First-principles data

beta-SiC, Na atom occupying a Si lattice site (Na_Si), charge state 0, 3 unpaired spins
functional: r²SCAN + T-matrix and Boltzmann transport
remark: this method missed its lab check; leaves out scattering by the defect's spin or reorientation; may not be converged in the phonon mesh; the change in the bonds probably reaches beyond the atoms calculated
lattice thermal conductivity at 300 K (1e17 defects/cm³): 503 W/(m K)
lattice thermal conductivity at 300 K (1e18 defects/cm³): 484 W/(m K)
lattice thermal conductivity at 300 K (1e19 defects/cm³): 396 W/(m K)
lattice thermal conductivity at 300 K (1e20 defects/cm³): 223 W/(m K)

gaseous AsH2Me
functional: PBE0-D3(BJ)
As-H distance (centre to ligand): 1.521 Å
As-C distance (centre to ligand): 1.971 Å
intrinsic atomic orbital charge on the central As: 0.21 e
Bader charge on the central As: 0.83 e

RP Sr₃Ti₂O₇, (001) epilayer, in-plane strain +0.5%, space group I4/mmm, Ruddlesden-Popper prototype axes a ≤ b, monodomain, strain clamped, T = 0 K
functional: GGA-PBEsol
remark: the same calculation in r2SCAN+rVV10 missed its lab check
lowest principal static permittivity: 28.2
middle principal static permittivity: 412
highest principal static permittivity: 459

zinc-blende InAs in #216, Li in an interstitial position (Liᵢ)
functional: r²SCAN+rVV10 with HSE06 band edges
remark: a lower state may be missing; this method missed its lab check
highest stable charge: 1 e
lowest stable charge: 0.00 e

amorphous In-Zn oxide (In:Zn = 1:3), In atom (bonded to 4 O; 3.05 Å from the defect) at interstitial H (charge -1; as H on metal; nearest metals Zn at 1.7 Å, Zn at 1.7 Å, Zn at 2.6 Å, In at 3.0 Å and Zn at 3.1 Å)
functional: LAK on r²SCAN geometries
remark: such values missed their lab check, which had only other elements; a learned potential made the glass; usually not the lowest form at this charge; includes a lasting rearrangement of the glass
quadrupole coupling C_Q of ¹¹⁵In: 127 MHz

elementary step HN(CH₃)₂* → N(CH₃)₂* + H* at the Ni/Si-terminated (111) surface of NiSi
functional: r²SCAN+rVV10//rev-vdW-DF2
remark: the same calculation in rev-vdW-DF2 missed its lab check
activation barrier from the adsorbed reactant: 0.89 eV
energy of the transition state relative to the gas-phase reactant: -0.88 eV

amorphous SiO₂ surface bearing 4.1 OH groups per nm², reaction O-H* + (O)2Zr(NMe2)2* → (O)3Zr(NMe2)* + HNMe2 (later ligand exchange; following O-H* + Zr(NMe2)4 → O-Zr(NMe2)3* + HNMe2 and then O-H* + O-Zr(NMe2)3* → (O)2Zr(NMe2)2* + HNMe2; the grafted Zr is bonded to two O of the surface), in-plane supercell area 1.45 nm²
functional: ωB97M-V//r²SCAN+rVV10
remark: not checked against measurements; may be largely strain; one patch of a glass that a learned potential made
reaction energy (to the separated products): 0.10 eV
reaction energy (to the adsorbed products, before desorption): -0.96 eV
desorption energy of the gaseous product: 1.06 eV

zinc-blende BP in F-43m, H on P's site, neutral, H relaxed off the site, 1e20 defects/cm³
functional: r²SCAN + T-matrix and Boltzmann transport
remark: this method missed its lab check
lattice thermal conductivity at 200 K: 240 W/(m K)
lattice thermal conductivity at 400 K: 120 W/(m K)
lattice thermal conductivity at 600 K: 88.3 W/(m K)